HSE06 predicts that a Zr–Y defect pair (Zr_{Hf}–Y_{Hf}) in ferroelectric orthorhombic HfO2 (charge 0, spin 1/2, about C1 symmetry, nucleus: Hf with 7 O at 2.03 to 2.25 Å, 2.25 Å from the atom with the most spin) (remark: the electron may be partly the host's own; the isotropic part lacks core polarization) has a ¹⁷⁷Hf Fermi contact hyperfine interaction of -9.23 MHz and a ¹⁷⁷Hf anisotropic hyperfine parameter b (A∥ = a + 2b) of 0.29 MHz.